molecular N₂ interstitial defect in amorphous InZnO (In/Zn = 1/1), at the edge of a void, where it stays intact as N₂ at net charge 0, one N attached to Zn at 2.22 Å and the other with no metal neighbor, electron chemical potential at the CBM, N₂ gas reservoir
functional: HISS
remark: a learned potential made the glass; not checked against measurements; without dispersion; one site in one model
formation energy (charge 0): 1.62 eV

Σ5 (001) twist grain boundary in diamond-cubic C
functional: r²SCAN
remark: not checked against measurements
work of separation to the crystal's plain, relaxed faces: 12.91 J/m²
work of cleaving the perfect crystal on the boundary's planes: 17.80 J/m²

a free-standing (101) film of 8 cation layers cut from polar orthorhombic (Pca21) HfO2, polar axis c, at +3% biaxial strain, with 1 × (OH⁻ added on the positive face and H⁺ added on the negative face) per 39 Å² cell
functional: HSE06 on r2SCAN+rVV10 geometries
remark: not checked against measurements
surface energy (mean of both faces, relative to the equally strained crystal and free H2O at 0 K): 1.20 J/m2
energy relative to the bulk monoclinic (P21/c) phase without strain and free H2O at 0 K: 494.5 meV per cation
energy of the equally strained crystal that it was cut from relative to the bulk monoclinic (P21/c) phase without strain: 134.2 meV per cation
energy change from the bare film (per pair of charges put on the faces, taking up H2O, negative if favorable): -2.451 eV

a-Si₃N₄ with 4.3 NH₂/nm² and 4.3 NH/nm², reaction Ru(tmm)(CO)3 → Ru(tmm)(CO)2* + CO (Ru(tmm)(CO)3 = tricarbonyl(trimethylenemethane)ruthenium) at a full inhibitor layer of benzotriazole (bound by benzotriazole + NH2* → C6H4N3* + NH3; 3.4 per nm²), A = 1.16 nm², P = 10 Pa
functional: transition-state theory on rev-vdW-DF2//r2SCAN+rVV10
remark: not checked against measurements; from a constrained structure, not a true saddle; its edge-sharing tetrahedra may be unusually reactive; one patch of a glass that a learned potential made; the final products' energy is unknown; the slab has a lower form; with estimated vibrations
log10 of the net rate per site in s⁻¹, ignoring competing reactions (150 °C): -39.5
log10 of the net rate per site in s⁻¹, ignoring competing reactions (250 °C): -32.0
log10 of the net rate per site in s⁻¹, ignoring competing reactions (350 °C): -26.9

(11-20)-cut slab of B4 (wurtzite, P63mc) ZnO with 10 cationic layers and vacuum on both sides, 29 Å² surface cell, 3 H₂O added to each of the top and bottom faces
functional: one-shot HSE06 on r2SCAN+rVV10 orbitals and geometries
remark: not checked against measurements; some molecules are loosely bound and turn easily; sensitive to the arrangement of H
change in ionisation energy from the bare film (from the bulk band edge, mean of both faces): -0.86 eV

InGaZnO₄ in the amorphous state, O atom (bonded to 2 In and 1 Zn; 2.86 Å from the defect) at interstitial H (charge +1; as a hydroxyl; nearest metals Ga at 2.4 Å, In at 2.6 Å, Ga at 2.8 Å, Ga at 2.9 Å and Zn at 3.0 Å)
functional: HSE06 on r2SCAN geometries
remark: such values missed their lab check; a learned potential made the glass; includes a lasting rearrangement of the glass
quadrupole coupling C_Q of ¹⁷O: 5.37 MHz

NH₃ adsorbate on ruthenium (0001) with ethylbenzene preadsorbed at an areal density of 1.3 nm⁻², 1.59 nm² cell, PhEt: ethylbenzene
functional: rev-vdW-DF2
net Bader charge on the adsorbate: 0.10 e
work function change on adsorption: -0.33 eV
highest harmonic wavenumber of the adsorbate: 3423 cm-1

the reaction cyclo[C(CH2CH3)(SiCl)CHCHCHCH]* → (EtCp)* + SiCl* on Ni/Si-terminated NiSi(111)
functional: RPBE//rev-vdW-DF2
remark: not checked against measurements; the surface itself rearranges
reaction energy (each species adsorbed separately): -0.78 eV

cyclo[CCCCHCHCH] adsorbed on Si/Ti-terminated C54-TiSi2(131) (axes a < b < c)
functional: RPBE//rev-vdW-DF2
remark: the same calculation in rev-vdW-DF2 missed its lab check
formation energy (against CH4(g) and H2(g)): 8.51 eV

OH-terminated α-Al₂O₃(0001) with 15.3 bridging OH nm⁻², band of the O-H stretch of OH bonded to two Al (5 modes per cell) at the reacting site after the step O-H* + HfI4 → O-HfI3* + HI, lateral cell size 1.4 nm²
functional: r2SCAN+rVV10
remark: such values missed their lab check in r2SCAN+rVV10; the product may have lower forms
harmonic wavenumber (intensity-weighted mean): 3756 cm-1
anharmonic wavenumber (Morse estimate): 3556 cm-1
harmonic wavenumber with D in place of H: 2736 cm-1

amorphous multicomponent oxide with In, Ga and Zn cations in a mole ratio of 10:1:1, O atom (bonded to 3 In; to 3 In and 1 Zn without the defect; 3.49 Å from the defect) at interstitial H (charge -1; as H on metal; nearest metals In at 1.8 Å, In at 1.8 Å, In at 3.2 Å, In at 3.3 Å and In at 3.5 Å)
functional: r²SCAN
remark: not checked against measurements; a learned potential made the glass; usually not the lowest form at this charge; includes a lasting rearrangement of the glass; without the cell's charged background, about 0.2 eV higher per unit of positive charge; with the core hole its sign may differ
initial-state O 1s binding-energy shift (relative to its element's mean in the defect-free film): -0.12 eV
initial-state O 1s binding-energy shift (relative to the same atom without the defect): -0.38 eV

clean Si(001)-2×1 at an in-plane strain of −3.0%, reaction BH3(g) → BH2* + H* (dissociative adsorption) at the two atoms of one dimer (bare Si and bare Si), 2.22 nm² slab cell
functional: HSE06-D3(BJ)//r2SCAN+rVV10
remark: r2SCAN+rVV10 missed its lab check on barriers
activation barrier (from the adsorbed state): 0.08 eV
transition-state energy (relative to the separated reactants): -1.99 eV
reverse barrier: 0.03 eV

one Sb atom on free-standing pristine monolayer 1T-PtSe2, at the transition state for passing through
functional: r2SCAN+rVV10
deformation energy of the sheet: 4.78 eV

S replacing Mo at the (112)[1-10] STGB in C11b MoSi₂, most stable site, solute coverage of 1 atom per 0.82 nm²
functional: r²SCAN
shortest S-Si distance from the solute: 2.34 Å
shortest S-Mo distance from the solute: 2.56 Å
Voronoi volume of the S solute: 16.5 Å³

SiHF + Br⁺ dissociation channel of isolated SiHFBr⁺
functional: ωB97M-V//ωB97X-D3(BJ)
remark: not checked against measurements
dissociation energy at 0 K: 6.37 eV

ordered Hf₀.₅Zr₀.₅O₂ [Pc], gallium-vacancy pair (GaHf–VO), polar orthorhombic phase, alternating Hf/Zr (001) layers, charge state +1, O site coordinated by 2 Hf (2.04–2.14 Å) and 1 Zr (2.17 Å)
functional: r²SCAN
remark: such values missed their lab check, which had only other elements
initial-state Zr 3d binding-energy shift from the perfect crystal (one atom 2.9 Å from the defect's centre): 0.21 eV
initial-state Zr 3d binding-energy shift from the perfect crystal (one atom 3.7 Å from the defect's centre, the lower in value of 2 sorts there): 0.31 eV
initial-state Zr 3d binding-energy shift from the perfect crystal (one atom 3.7 Å from the defect's centre, the higher in value of 2 sorts there): 0.37 eV

Pca2₁ ZrO₂ with 6.25% Ti on the cation sites, (111) film, εxx = εyy = -2%, single SQS cell (Zr₃₀Ti₂O₆₄), lowest unconstrained switching pathway found, 32 f.u. switched
functional: LDA
remark: not checked against measurements
switching barrier: 22.4 meV per formula unit

gas-phase reaction SiI2(CH3)2 → C2H6 + SiI2
functional: RPBE//PBE0-D3(BJ)
remark: not checked against measurements
reaction enthalpy at 298 K: 148.6 kJ/mol

Mo(110) with one threefold-site O atom per two top-layer Mo atoms (2×1 periodicity), surface Mo atom (bonded to O and 10 Mo, and to Cl of the adsorbate; 1.1 Å below the adsorbate-free surface's top heavy atom; one of 3 alike) beside the adsorbed product of the step HfCl4 → HfCl3* + Cl*, at a coverage of 0.89/nm²
functional: PBEsol ΔSCF on r2SCAN+rVV10 geometries
remark: its lab check passed, but had no case like this; the product may have lower forms
core-level Mo 3d5/2 binding energy (from the Fermi level, calibrated to one measured line): 228.06 eV
core-level Mo 3d5/2 binding-energy shift (relative to the substrate's own line): 0.16 eV

corundum-type Ga₂O₃, phosphorus-on-gallium substitution (PGa), neutral defect, directionally averaged
functional: r2SCAN + T-matrix and Boltzmann transport
remark: this method missed its lab check
threshold defect concentration (lowering the lattice thermal conductivity at 300 K by 10%): 7.2e+19 cm⁻³

θ-CuAl₂ with Mg substituted on Al sites at the (101)[010] symmetric tilt grain boundary, most stable site, solute coverage of 1 atom per 0.92 nm²
functional: r²SCAN
remark: a lower structure of the clean boundary exists
shortest Mg-Cu distance from the solute: 2.66 Å
shortest Mg-Al distance from the solute: 2.99 Å
Bader charge of the Mg solute: 1.58 e
Voronoi volume of the Mg solute: 17.4 Å³

bulk SiGe (F-43m) in which 0.926% of the silicon sites are occupied by carbon (impurity density 2.2×10²⁰ cm⁻³), ordered-alloy model without spin-orbit coupling, periodic arrangement of neutral dopant atoms, undoped bulk r2SCAN cell dimensions
functional: r²SCAN
remark: the same calculation in HSE06 missed its lab check
computed change in the band gap on doping (between the host-like band edges): 0.004 eV

otherwise H-covered Si(110), reaction B2H6(g) → BH3* + BH3(g) (dissociative adsorption) at two bonded surface atoms (bare Ge and bare Ge), 1.25 nm² cell
functional: HSE06-D3(BJ)//r2SCAN+rVV10
remark: not checked against measurements
adsorption energy before reaction (negative if bound): -0.38 eV
reaction energy (from the separated reactants to the separated products): 1.08 eV
reaction energy (from the separated reactants to the separated products, at the best site found): 0.88 eV

4H-SiC (P63mc) with Al on 6.25% of the Si sites (3.0×10²¹ cm⁻³), periodic array of neutral dopants, site beside 4 C (hexagonal), at the undoped r2SCAN lattice, site symmetry 3m, no spin-orbit coupling
functional: HSE06 on r2SCAN geometries
remark: this method missed its lab check; another form is close in energy, and other methods may prefer it
computed change in the band gap on doping (between the host-like band edges): -0.219 eV

SiH₂Cl₂(a) → SiH₂Cl(a) + Cl(a) on Si-terminated NbSi₂(10-12) predosed to a coverage of 5.2 I atoms/nm², simulation cell of 1.53 nm² in the surface plane
functional: rev-vdW-DF2
remark: this method missed its lab check on clean surfaces' barriers; the surface itself rearranges; it binds differently on the clean surface
energy of the transition state less that on the clean surface, both relative to the gas: 1.34 eV

single In atom on free-standing graphene with a six-atom vacancy (one ring removed) whose 6 edge atoms are each terminated by one H
functional: RPBE on r2SCAN+rVV10 geometries
remark: the same calculation in r2SCAN+rVV10 missed its lab check
binding energy (at its deepest site, against the free atom, positive if bound): 0.52 eV
energy relative to the free atom (at the transition state for passing through): 1.80 eV
energy relative to an adatom on the pristine sheet (at its deepest site): -0.16 eV
energy relative to an adatom on the pristine sheet (at the transition state for passing through): 2.17 eV

the gas-phase dissociative electron attachment e⁻ + Co(SiH3)(CO) → Co(CO)⁻ + SiH3
functional: CCSD(T)//ωB97X-D3(BJ)
remark: not checked against measurements
thermochemical threshold energy at 0 K: 1.70 eV

bare W(110), ordered monolayer of the phosphonic acid C12H24F3O3P (R-PO(OH)2 → RPO3H* + ½ H2, R = 12,12,12-trifluorododecyl), 4.04 molecules per nm², 2 per cell
functional: rev-vdW-DF2
remark: this kind of calculation missed its lab check
monolayer thickness (from the uncoated surface's top atom to the molecules', not counting H): 15.9 Å

the reaction CH2CH* → CH2C* + H* on Ni-terminated δ-Ni2Si(100) (axes b < a < c)
functional: harmonic transition-state theory on r2SCAN+rVV10//rev-vdW-DF2
remark: the same calculation in rev-vdW-DF2 missed its lab check on barriers
log10 of the forward rate constant in s⁻¹ (200 °C): 5.5
log10 of the forward rate constant in s⁻¹ (300 °C): 6.9
log10 of the forward rate constant in s⁻¹ (400 °C): 7.9
log10 of the backward rate constant in s⁻¹ (300 °C, per site at unit coverages): 7.6

OH-terminated 4H-SiC(0001) (one OH per surface Si atom), etch step (*C)3Si(OH) + HF(g) → (*C)2SiF(OH) + *CH (HF breaking the Si-C back bond), periodic slab with a lateral area of 0.98 nm²
functional: r2SCAN+rVV10
remark: on the hexagonally stacked one of this polytype's two terraces
zero-point correction to the activation barrier (from the adsorbed state): -0.12 eV
zero-point correction to the transition-state energy (relative to the separated reactants): -0.03 eV
zero-point correction to the adsorption energy before reaction: 0.09 eV
zero-point correction to the reaction energy (from the separated reactants to the product): 0.12 eV

pristine Cu₂O(111), ordered monolayer of the phosphonic acid C11H23O3P (R-PO(OH)2 → RPO3H* + H*, R = undec-10-enyl, H* on a surface anion), Γ = 3.23 molecules nm⁻², 1/cell
functional: rev-vdW-DF2
remark: this kind of calculation missed its lab check; such changes were mostly too negative; a non-stoichiometric surface may be more stable; includes a rearrangement of the surface
change in work function on coating (the step in the vacuum level, with no band bending): -0.69 eV

amorphous In-Ga-O with In:Ga = 1:1, O atom (bonded to 1 In and 2 Ga; 3.46 Å from the defect) at an O vacancy (charge +2; the missing O was bonded to 1 In and 2 Ga; nearest metals Ga at 1.7 Å, Ga at 1.8 Å, In at 2.1 Å, Ga at 3.0 Å and Ga at 3.2 Å)
functional: LAK on r2SCAN geometries
remark: such values missed their lab check; a learned potential made the glass
quadrupole coupling C_Q of ¹⁷O: 5.21 MHz